Computed values

Within PBEsol, Cr substituting for Fe (4-fold site) in H3Fe2O3Cl (R-3m) (1 in 8) is found to have an average DOS within approximately ±0.4 eV of the Fermi level of 0.528 states/eV per atom, a spin polarisation in the vicinity of the Fermi level of -76.10 %, a M_tot per cell of 31.9 Bohr magnetons and a highest spin magnetic moment among all atomic sites of 3.572 Bohr magnetons.

ZrCu4Zn (No. 216) was studied in LDA, where its average DOS within approximately ±0.4 eV of the Fermi level equals 0.362 states/eV per atom.

Within HSE06, Pd on the Ir site in IrRhZnGa (No. 216) (12.5% Pd) is found to have an average DOS within approximately ±0.4 eV of the Fermi level of 0.211 states/eV per atom.

Within PBEsol, Ca on the Ba site in Ba3MnN3 (No. 176) (1 in 12) is found to have an average DOS within approximately ±0.4 eV of the Fermi level of 0.496 states/eV per atom, a spin polarisation in the vicinity of the Fermi level of 45.67 % and a highest spin magnetic moment among all atomic sites of 0.792 Bohr magnetons.

Within LDA, a neutral Nb vacancy in Ta2NbWS8 (P3m1) (48-atom cell) is found to have an average DOS within approximately ±0.4 eV of the Fermi level of 0.474 states/eV per atom.

Within r2SCAN+D3(BJ)-ATM, a neutral vacancy on the Ga sublattice (site 3 of 3) in Mg6InGa5 (No. 12) (24-atom cell) is found to have an average DOS within approximately ±0.4 eV of the Fermi level of 0.348 states/eV per atom.

A neutral Au-on-Si antisite defect (3-fold site) in Y2Au2Si3 (No. 11) (28-atom cell) was studied in r2SCAN+SOC, where its average DOS within approximately ±0.4 eV of the Fermi level equals 0.266 states/eV per atom.

A neutral vacancy on the Si sublattice (site 3 of 4) in Si7C3 (No. 119) (50-atom cell) was studied in HSEsol, where its average DOS within approximately ±0.4 eV of the Fermi level equals 0.033 states/eV per atom.

Al on the Zn site (next to 3 Pt and 5 Zn) in Ca3Pt4Zn7 (No. 2) (1 in 14) was studied in r2SCAN+SOC, where its average DOS within approximately ±0.4 eV of the Fermi level equals 0.371 states/eV per atom.

O on the N site (site 3 of 3) in Ti4CrN5 (No. 166) (6.67% O) was studied in PBEsol, where its average DOS within approximately ±0.4 eV of the Fermi level equals 0.444 states/eV per atom, its spin polarisation in the vicinity of the Fermi level equals 4.75 %, its M_tot per cell equals 6.05 Bohr magnetons and its highest spin magnetic moment among all atomic sites equals 1.948 Bohr magnetons.

Ag on the Ru site (site 2 of 2) in Ru3Pt5 (No. 123) (8.33% Ag) was studied in PBEsol, where its average DOS within approximately ±0.4 eV of the Fermi level equals 1.301 states/eV per atom.

A neutral vacancy on the Se sublattice in SrLaTeSe (No. 160) (28-atom cell) was studied in HSE06, where its average DOS within approximately ±0.4 eV of the Fermi level equals 0.400 states/eV per atom.

Ti3Co3NiPtAl2 (No. 8) was studied in r2SCAN, where its average DOS within approximately ±0.4 eV of the Fermi level equals 0.600 states/eV per atom, its spin polarisation in the vicinity of the Fermi level equals 23.18 %, its highest spin magnetic moment among all atomic sites equals 1.516 Bohr magnetons and its enthalpy of mixing ΔH_mix from the C2/m end members Ti3Co3Pt2Al2 and Ti3Co3Ni2Al2 equals -16.43 meV per atom.

Within v2-sregTM, a neutral vacancy on the Ti sublattice in TiMn4Sn (No. 216) (24-atom cell) is found to have an average DOS within approximately ±0.4 eV of the Fermi level of 1.172 states/eV per atom, a spin polarisation in the vicinity of the Fermi level of 33.40 %, a M_tot per cell of 14.44 Bohr magnetons and a highest spin magnetic moment among all atomic sites of 1.023 Bohr magnetons.

Within r2SCAN, Ca substituting for Mg in MgIr2In (Fm-3m) (1 in 8) is found to have an average DOS within approximately ±0.4 eV of the Fermi level of 0.333 states/eV per atom.

Within rSCAN, a neutral Sb vacancy (8-fold site) in CuZr2Sb3 (P-4m2) (24-atom cell) is found to have an average DOS within approximately ±0.4 eV of the Fermi level of 0.568 states/eV per atom.

A neutral vacancy on the Pt sublattice (site 4 of 5) in WPt14Pd (No. 123) (32-atom cell) was studied in PBEsol, where its average DOS within approximately ±0.4 eV of the Fermi level equals 1.151 states/eV per atom.

BaAgCuSb2 (No. 129) was studied in HISS, where its average DOS within approximately ±0.4 eV of the Fermi level equals 0.274 states/eV per atom.

Within PBEsol, a neutral Ag vacancy in HfPd2Ag (P4/mmm) (32-atom cell) is found to have an average DOS within approximately ±0.4 eV of the Fermi level of 0.361 states/eV per atom.

Within optPBE-vdW, Mo on the Mn site in Cu3Au-type MnNi3 (1 in 8) is found to have an average DOS within approximately ±0.4 eV of the Fermi level of 1.054 states/eV per atom, a spin polarisation in the vicinity of the Fermi level of 13.00 %, a M_tot per cell of 32.05 Bohr magnetons and a highest spin magnetic moment among all atomic sites of 3.277 Bohr magnetons.

Within vdW-DF3-opt2, Pd6Ag2B (No. 225) (remark: doubtful) is found to have an average DOS within approximately ±0.4 eV of the Fermi level of 0.529 states/eV per atom.

CoAl2 (Fm-3m) was studied in WC, where its average DOS within approximately ±0.4 eV of the Fermi level equals 0.598 states/eV per atom.

Within r2SCAN+SOC, W on the Hf site (site 1 of 4) in TiHf4NbC6 (No. 156) (1 in 16) is found to have an average DOS within approximately ±0.4 eV of the Fermi level of 0.200 states/eV per atom.

Sc4PTeS2 (No. 74) was studied in r2SCAN, where its average DOS within approximately ±0.4 eV of the Fermi level equals 0.495 states/eV per atom.